First-principles data

compound, symmetry, system, theory, volume [Å³/atom]
In3GaTe2Se2, "C2, No. 5", uniaxial strain ε = -1.6% along [001], SevenNet-0 (machine-learned potential), 30.5